Computed values

## TlCeIn2Cl6 (R3)
r2SCAN+U shifted to the HSE06 gap results
onset of direct absorption at 1 per μm: 5.04 eV
calculated onset above band gap: 0.84 eV
onset of direct absorption at 10 per μm: 5.92 eV
direct absorption at 589 nm: 0.00 per μm
efficiency of an ideal solar cell 0.5 μm thick by direct absorption: 0.0 %

## La2 Rh2 Sb1 (Immm)
DFT-r2SCAN results
volume: 23.3 Å³ per atom

## lanthanum diselenide (P4/nmm)
r2SCAN+rVV10 results
shear modulus: 36.0 GPa
Young's modulus: 93.1 GPa
Poisson ratio: 0.29
density: 6.43 g/cm³
hydrostatic bulk modulus: 75.6 GPa
universal anisotropy index: 0.16

## C10H14N2NiO6 (P21)
r2SCAN+rVV10 results
nearest neighbours (Ni–O): 2.02 Å